Ir3RhAl6 (P3m1) | vdW-DF2 | density of states within about 0.4 eV of the Fermi energy 0.501 states/eV per atom
cubic Mg-La-Ag compound Mg₂LaAg (F4̄3m), Sr_{La} defect, 1 out of 8 | LDA | density of states within about 0.4 eV of the Fermi energy 0.643 states/eV per atom
Ta2TiC2Si (I4mm), neutral Ta vacancy (5-fold site), 30-atom cell | PBEsol | density of states within about 0.4 eV of the Fermi energy 0.412 states/eV per atom
CaMg2Rh (Pnma), Al substituting for Mg, 1 in 16 | HSE06 | density of states within about 0.4 eV of the Fermi energy 0.405 states/eV per atom
hexagonal niobium ruthenium silicide (NbRuSi) (P6̄2m) | optB88-vdW | density of states within about 0.4 eV of the Fermi energy 0.705 states/eV per atom
tetragonal Ag-In-Sn compound Ag₅InSn (P4/mmm), Ga_{Sn} defect, 1 out of 4 | PBEsol (remark: doubtful) | density of states within about 0.4 eV of the Fermi energy 0.369 states/eV per atom
tetragonal Ca-La-Zn compound CaLa₂Zn₃ (P4/mmm), Cd_{Zn} defect (next to 4 Ca and 4 La), 1 out of 12 | r2SCAN+SOC | density of states within about 0.4 eV of the Fermi energy 0.758 states/eV per atom
trigonal Hf₄In₂BN (P3̄m1), Zn_{In} defect, 1 out of 8 | HSE06 | density of states within about 0.4 eV of the Fermi energy 0.306 states/eV per atom
cubic Ti-Co-Cu compound TiCo₄Cu (F4̄3m), Pt_{Cu} defect, 1 out of 4 | PBEsol | density of states within about 0.4 eV of the Fermi energy 1.240 states/eV per atom | near-EF spin polarization -54.93 % | maximum site-projected spin moment 1.257 μB
hexagonal titanium copper selenide (Ti₆CuSe₂) (P6̄2m) | SG4 | density of states within about 0.4 eV of the Fermi energy 0.769 states/eV per atom
Ag3Br2Cl2 (P-1), I substituting for Br, 1 in 10 | WC | density of states within about 0.4 eV of the Fermi energy 0.468 states/eV per atom
tetragonal tin germanide (Sn₂Ge₃) (I4₁), neutral v_{Sn} defect, 30-atom supercell | PBEsol | density of states within about 0.4 eV of the Fermi energy 0.271 states/eV per atom